Simulation summary

tetragonal InAlP2 (P-4m2) was studied in DFT-PBE, where its Debye temperature from elastic constants equals 377.3 K.
Within DFT-PBE, nickel is found to have a Debye temperature from elastic constants of 487.1 K. Measurements on it find a Debye temperature of 450 K (low-temperature value).
Within PET-OMAD-S (machine-learned potential), NbWO5 (Amm2) is found to have a Debye temperature from elastic constants of 464.8 K.
Within PBE+D3(BJ), cubic elemental antimony (Im-3m) is found to have a Debye temperature from elastic constants of 214.7 K. As measured, Sb (rhombohedral, R-3m) has a Debye temperature of 211 K (0 K).
Within PET-OMAD-S (machine-learned potential), monoclinic In6P5As (Cm) is found to have a Debye temperature from elastic constants of 280.8 K.
cubic KAlZr2O6 (Fm-3m) was studied in MACE-MPA-0 (machine-learned potential), where its Debye temperature from elastic constants equals 515.7 K.
tetragonal Mg3SeTe2 (I-4m2) was studied in DFT-PBEsol, where its Debye temperature from elastic constants equals 197.8 K.
Within DFT-PBEsol, cubic MnCo3 (Pm-3m) is found to have a Debye temperature from elastic constants of 630.2 K.
Within GFN1-xTB (tight binding), Ga5AlP5As (Cm) is found to have a Debye temperature from elastic constants of 338.5 K.
tetragonal SiGe (I-4m2) was studied in DFT (r2SCAN), where its Debye temperature from elastic constants equals 474.9 K.
tetragonal strontium aluminum niobate (P4/mmm) was studied in DFT-PBEsol, where its Debye temperature from elastic constants equals 660.7 K.
Within MACE-MPA-0 (machine-learned potential), monoclinic Ga4Al2N3P3 (Cm) is found to have a Debye temperature from elastic constants of 427.5 K.
Within DFT-PBEsol, tetragonal CoTiAl (I4mm) is found to have a Debye temperature from elastic constants of 515.2 K.
Within DFT (LDA), zinc monoxide is found to have a Debye temperature from elastic constants of 403.6 K. In the lab, it shows a Debye temperature of 416 K (wurtzite, calorimetric, low-temperature limit).
YGa2AlN4 (P2/m) (on the lattice of YSc2AlN4) was studied in DFT (LDA), where its Debye temperature from elastic constants equals 491.8 K.
cubic K2GeBr6 (Fm-3m) was studied in PET-OMat-S (machine-learned potential), where its Debye temperature from elastic constants equals 118.4 K.
Within r2SCAN+rVV10, AgAu3O2 (R-3m) is found to have a Debye temperature from elastic constants of 98.65 K.
rhombohedral AuScTe2 (R3m) was studied in DFT-PBE, where its Debye temperature from elastic constants equals 89.37 K.
hexagonal Cu3Sn (P6_3/mmc) was studied in MACE-MPA-0 (machine-learned potential), where its Debye temperature from elastic constants equals 268.5 K.
Within DFT-PBEsol, trigonal HgZnS2 (P3m1) is found to have a Debye temperature from elastic constants of 227.0 K.
AlGa2P3 (Imm2) (at 8 GPa) was studied in DFT-PBEsol, where its Debye temperature from elastic constants equals 456.7 K.
Within DFT-PBE, Co (Fm-3m) is found to have a Debye temperature from elastic constants of 502.0 K. As measured, Co (Fm-3m) has a Debye temperature of 410 K (cubic).
Within PBE+D3(BJ), cubic AgRu3 (Pm-3m) is found to have a Debye temperature from elastic constants of 432.9 K.
orthorhombic AgAlSeS (I2_12_12_1) was studied in DFT-PBE, where its Debye temperature from elastic constants equals 241.9 K.